DFT results

crystal; space group; functional; remark; result; observed
orthorhombic ordered Ge0.5Si0.5O2; Imm2; PBEsol; doubtful; hole mass (harmonic mean over directions) 2.100 m_e; -
orthorhombic Zn5S2Se2Te; Imm2; GLLB-SC; doubtful; hole mass (harmonic mean over directions) 0.425 m_e; -
Zn2SSe; P-4m2; LDA; -; hole mass (harmonic mean over directions) 0.277 m_e; -
CrCl2; Pnn2; PBEsol; -; "hole mass (harmonic mean over directions) 6.082 m_e; largest spin moment on one atom 3.241 μB"; CrCl2 (distorted rutile, Pnnm): ordered moment = 3.86 μB (for Cr)